amorphous InGaZnO4 of low density (4.75 g/cm³), Ga atom (neighbours O at 1.80, 1.80, 1.86 and 1.97 Å; nearest metal Zn at 2.96 Å; 2.42 Å from the defect) at interstitial H (charge +1; as a hydroxyl; nearest metals Ga at 2.4 Å, In at 2.6 Å, Zn at 2.8 Å, Ga at 3.2 Å and Zn at 3.3 Å); r2SCAN meta-GGA (remark: such values missed their lab check; a learned potential made the glass); ⁷¹Ga QCC (C_Q) 27.1 MHz; quadrupolar asymmetry 0.42